At the PET-OMat-S (machine-learned potential) level, Hf₄TiN₅ (space group R-3m, #166) shows an elastic stiffness coefficient c44 of 171.0 GPa and a ν (Hill average) of 0.259.
At the MACE-MPA-0+D3(BJ) (machine-learned potential) level, Ga₂SSe (space group P-6m2, #187) shows an elastic stiffness coefficient c44 of 11.38 GPa and a ν (Hill average) of 0.262.
According to PET-OMAD-S (machine-learned potential), Pt₆Ge₂Si (space group P-6, #174) has an elastic stiffness coefficient c44 of 73.14 GPa.
According to MACE-MPA-0 (machine-learned potential), TiNb₃Mo₂C₃ (space group P3m1, #156) has an elastic stiffness coefficient c44 of 48.53 GPa and a ν (Hill average) of 0.354.